{"compound": "manganese selenide (MnSe)", "space_group": "Amm2, No. 38", "method": "PBEsol+DMFT", "largest local d moment surviving at long times in the paramagnet [μB]": 4.773, "largest instantaneous d-shell moment m_inst [μB]": 4.796}
{"compound": "hafnium manganese nitride (Hf3MnN)", "space_group": "Cmcm, No. 63", "method": "PBEsol+DMFT", "largest local d moment surviving at long times in the paramagnet [μB]": 0.672, "largest instantaneous d-shell moment m_inst [μB]": 2.082}
{"compound": "intermetallic FeCo2(001) surface", "space_group": "C2/m, No. 12", "system": "11.9 Å film", "method": "PBEsol+DMFT", "largest local d moment surviving at long times in the paramagnet [μB]": 2.275, "largest instantaneous d-shell moment m_inst [μB]": 2.602}
{"compound": "intermetallic ScFeIn5", "space_group": "Pmmm, No. 47", "method": "PBEsol+DMFT", "largest local d moment surviving at long times in the paramagnet [μB]": 1.273, "largest instantaneous d-shell moment m_inst [μB]": 2.068}
{"compound": "thallium cobalt fluoride (TlCoF6)", "space_group": "R-3, No. 148", "system": "Sc replacing Co (Sc_Co), 1 in 4", "method": "PBEsol+DMFT", "largest local d moment surviving at long times in the paramagnet [μB]": 3.808, "largest instantaneous d-shell moment m_inst [μB]": 3.831}
{"compound": "anti-CdI2-type Ti2O", "method": "PBEsol+DMFT", "largest local d moment surviving at long times in the paramagnet [μB]": 0.064, "largest instantaneous d-shell moment m_inst [μB]": 1.576}
{"compound": "lithium copper silver oxide (Li10CuAgO8)", "space_group": "C2/m, No. 12", "method": "PBEsol+DMFT", "largest local d moment surviving at long times in the paramagnet [μB]": 0.000, "largest instantaneous d-shell moment m_inst [μB]": 0.815}
{"compound": "strontium niobium oxide (Sr3Nb2O7)", "space_group": "I4/mmm, No. 139", "method": "PBEsol+DMFT", "largest local d moment surviving at long times in the paramagnet [μB]": 0.179, "largest instantaneous d-shell moment m_inst [μB]": 1.492}
{"compound": "NiB2SiO6", "space_group": "R-3, No. 148", "system": "Bi replacing Ni (Bi_Ni), 1 in 7", "method": "PBEsol+DMFT", "largest local d moment surviving at long times in the paramagnet [μB]": 1.912, "largest instantaneous d-shell moment m_inst [μB]": 1.936}
{"compound": "intermetallic Mn2CoAl", "space_group": "F-43m, No. 216", "system": "In replacing Co (In_Co), 1 in 8", "method": "PBEsol+DMFT", "largest local d moment surviving at long times in the paramagnet [μB]": 3.342, "largest instantaneous d-shell moment m_inst [μB]": 3.551}
{"compound": "calcium cobalt silicide (CaCo2Si2)", "system": "(100)-oriented film, about 10 Å thick", "method": "PBEsol+DMFT", "largest local d moment surviving at long times in the paramagnet [μB]": 0.315, "largest instantaneous d-shell moment m_inst [μB]": 1.365, "quasiparticle mass enhancement": 1.364}
{"compound": "intermetallic Ti2WAl", "space_group": "P4/mmm, No. 123", "system": "neutral Al-on-W antisite defect (Al_W), 32-atom cell", "method": "PBEsol+DMFT", "largest local d moment surviving at long times in the paramagnet [μB]": 0.093, "largest instantaneous d-shell moment m_inst [μB]": 1.624}
{"compound": "Sr2TiTaO6", "space_group": "Fm-3m", "method": "PBEsol+DMFT", "largest local d moment surviving at long times in the paramagnet [μB]": 0.267, "largest instantaneous d-shell moment m_inst [μB]": 1.308}
{"compound": "chromium palladium telluride (CrPd5Te)", "space_group": "P4/mmm, No. 123", "system": "S replacing Te (S_Te), 1 in 4", "method": "PBEsol+DMFT", "remark": "not the ground state", "largest local d moment surviving at long times in the paramagnet [μB]": 4.518, "largest instantaneous d-shell moment m_inst [μB]": 4.581}
{"compound": "magnesium rhodium silicide (MgRhSi2)", "space_group": "Cmcm, No. 63", "system": "(010) facet, 4.5 Å film", "method": "PBEsol+DMFT", "largest local d moment surviving at long times in the paramagnet [μB]": 0.028, "largest instantaneous d-shell moment m_inst [μB]": 1.117, "quasiparticle mass enhancement": 1.027}
{"compound": "LuFe4Al8", "space_group": "I4/mmm", "system": "neutral Fe vacancy, 26-atom cell", "method": "PBEsol+DMFT", "largest local d moment surviving at long times in the paramagnet [μB]": 1.187, "largest instantaneous d-shell moment m_inst [μB]": 1.982}
{"compound": "Hg6Zn11FeSe18", "space_group": "P31m", "method": "PBEsol+DMFT", "largest local d moment surviving at long times in the paramagnet [μB]": 3.855, "largest instantaneous d-shell moment m_inst [μB]": 3.884}
{"compound": "HfVSi2O7", "space_group": "C2, No. 5", "method": "PBEsol+DMFT", "largest local d moment surviving at long times in the paramagnet [μB]": 2.943, "largest instantaneous d-shell moment m_inst [μB]": 3.005}
{"compound": "ScNi2AsO6", "space_group": "R3, No. 146", "method": "PBEsol+DMFT", "largest local d moment surviving at long times in the paramagnet [μB]": 1.878, "largest instantaneous d-shell moment m_inst [μB]": 1.917}
{"compound": "intermetallic Ti2Pt3Zn", "space_group": "C2/m, No. 12", "method": "PBEsol+DMFT", "largest local d moment surviving at long times in the paramagnet [μB]": 0.497, "largest instantaneous d-shell moment m_inst [μB]": 1.647, "quasiparticle mass enhancement": 1.337}
{"compound": "iron aluminum zinc germanide (Fe8Al5ZnGe2)", "space_group": "I4mm, No. 107", "system": "middle pair", "method": "PBEsol+DMFT", "largest local d moment surviving at long times in the paramagnet [μB]": 1.294, "largest instantaneous d-shell moment m_inst [μB]": 2.010}
{"compound": "TiPtCuAl", "space_group": "F-43m", "system": "(110) surface, 4.3 Å film", "method": "PBEsol+DMFT", "largest local d moment surviving at long times in the paramagnet [μB]": 0.373, "largest instantaneous d-shell moment m_inst [μB]": 1.654, "quasiparticle mass enhancement": 1.256}
{"compound": "intermetallic CrRh3(100) surface", "space_group": "I4/mmm, No. 139", "system": "3.7 Å film", "method": "PBEsol+DMFT", "largest local d moment surviving at long times in the paramagnet [μB]": 1.278, "largest instantaneous d-shell moment m_inst [μB]": 2.428, "quasiparticle mass enhancement": 1.641}
{"compound": "Mn2AlSi", "space_group": "P4/mmm", "system": "neutral Al vacancy, 32-atom cell", "method": "PBEsol+DMFT", "largest local d moment surviving at long times in the paramagnet [μB]": 2.220, "largest instantaneous d-shell moment m_inst [μB]": 2.722}
{"compound": "MnFe3Ni2", "space_group": "P4mm", "system": "(110) surface, 4.0 Å film", "method": "PBEsol+DMFT", "largest local d moment surviving at long times in the paramagnet [μB]": 3.743, "largest instantaneous d-shell moment m_inst [μB]": 3.855}
{"compound": "intermetallic Ta3Mo", "space_group": "P4/nmm, No. 129", "system": "neutral Ta monovacancy (V_Ta) (next to 4 Mo and 10 Ta), 32-atom cell", "method": "PBEsol+DMFT", "largest local d moment surviving at long times in the paramagnet [μB]": 0.127, "largest instantaneous d-shell moment m_inst [μB]": 1.747}
{"compound": "titanium manganese ruthenium silicide (TiMnRuSi)", "space_group": "F-43m, No. 216", "method": "PBEsol+DMFT", "largest local d moment surviving at long times in the paramagnet [μB]": 0.861, "largest instantaneous d-shell moment m_inst [μB]": 2.050}
{"compound": "intermetallic SrIrNiZn", "system": "(11-20)-oriented film, about 8 Å thick, with Pt for the outermost Ir", "method": "PBEsol+DMFT", "largest local d moment surviving at long times in the paramagnet [μB]": 0.190, "largest instantaneous d-shell moment m_inst [μB]": 0.979, "quasiparticle mass enhancement": 1.349}
{"compound": "magnesium iron rhodium germanide (Mg2FeRh4Ge)", "space_group": "P4/mmm, No. 123", "system": "neutral Rh-on-Mg antisite defect (Rh_Mg) (site 1 of 2), 32-atom cell", "method": "PBEsol+DMFT", "largest local d moment surviving at long times in the paramagnet [μB]": 3.097, "largest instantaneous d-shell moment m_inst [μB]": 3.208}
{"compound": "intermetallic Ti3Pt", "space_group": "Pm-3n, No. 223", "system": "Ir replacing Pt (Ir_Pt), 25% Ir", "method": "PBEsol+DMFT", "largest local d moment surviving at long times in the paramagnet [μB]": 0.198, "largest instantaneous d-shell moment m_inst [μB]": 1.639}
{"compound": "intermetallic Fe2PtNi(100) surface", "space_group": "I-4m2, No. 119", "system": "5.5 Å film", "method": "PBEsol+DMFT", "largest local d moment surviving at long times in the paramagnet [μB]": 2.774, "largest instantaneous d-shell moment m_inst [μB]": 2.910}
{"compound": "lanthanum iridium cobalt arsenide (La2Ir4CoAs3)", "space_group": "P-4m2, No. 115", "method": "PBEsol+DMFT", "largest local d moment surviving at long times in the paramagnet [μB]": 1.172, "largest instantaneous d-shell moment m_inst [μB]": 1.707}